Calculated properties

Formula; Symmetry; System; Method; Work function [eV]
ScHCl; R-3m; nanosheet, thickness of 2 layers; vdW-DF-C09; 3.89
Mn6Co5Pt; Immm; (001) surface, 6.1 Å film; HISS; 4.10
LaZr8; I4/mmm; (001) surface, 9.0 Å film; TASK; 3.04
TaRh (001) surface; Pmma; film thickness 14.3 Å; r2SCAN; 4.50